bare (111) face of Cu, one impact of a neutral 5 eV Cl atom, incidence along the surface normal, lateral distance 0.71 Å to one Cu at the top and 1.90 Å to another Cu at the top, slab temperature 0 K, at peak projectile force by RPBE on r²SCAN geometries (remark: not checked against measurements; one trajectory, not a mean) -> potential energy relative to the slab at rest and the projectile at infinity 2.41 eV
bare (100) face of W, one impact of a neutral 25 eV He atom, impacting along the normal, in-plane distances 0.90 Å from the uppermost W and 1.31 Å from an W 1.5 Å below the top, at 0 K, when the force on the projectile peaks by r²SCAN+rVV10 on r²SCAN geometries (remark: not checked against measurements; one trajectory, not a mean) -> potential energy relative to the slab at rest and the projectile at infinity 19.83 eV
Si0.5Ge0.5(100)-(2×1), with one Cl on each dimer atom, one impact of a neutral 35 eV Ar atom, incident along the normal, aimed at a point 0.1 Å from the middle of the widest gap between the top atoms, on a line that passes 1.85 Å from Ge 1.2 Å below the top and 0.23 Å from Ge 2.5 Å below the top, slab at 0 K, at the moment of the greatest force on the projectile by r2SCAN (remark: not checked against measurements; one trajectory, not a mean) -> potential energy relative to the slab at rest and the projectile at infinity 24.25 eV
fluorinated m-HfO₂(1̄11) (18.3 F/nm²), one impact of a neutral 75 eV Ar atom, incident along the normal, aimed at a point 0.1 Å from the middle of the widest gap between the top atoms, on a line that passes 1.73 Å from F 1.0 Å above the top and 1.85 Å from F 0.3 Å above the top, slab at 0 K, at the moment of the greatest force on the projectile by r2SCAN (remark: not checked against measurements; one trajectory, not a mean) -> potential energy relative to the slab at rest and the projectile at infinity 54.44 eV